{"compound": "orthorhombic Al1 In1 N6 Sc4", "space_group": "Pmm2", "system": "antimony atom occupying a nitrogen lattice site (Sb(N)) (site 1 of 6), 1 in 24", "method": "PBEsol", "ΔE_sub [eV]": 7.36}
{"compound": "tetragonal Cr2 Hg1 Se4", "space_group": "I4_1/amd", "system": "aluminum atom occupying a mercury lattice site (Al(Hg)), 1 in 4", "method": "PBEsol", "ΔE_sub [eV]": -0.93}
{"compound": "monoclinic Al1 N2 Sc1", "space_group": "C2/m", "system": "carbon atom occupying a nitrogen lattice site (C(N)) (site 1 of 4), 1 in 16", "method": "PBEsol", "ΔE_sub [eV]": 4.23}
{"compound": "orthorhombic Cl9 Nb2 S4 Tl5", "space_group": "Immm", "system": "cadmium atom occupying a thallium lattice site (Cd(Tl)) (6-fold site), 1 in 10", "method": "PBEsol", "ΔE_sub [eV]": 1.09}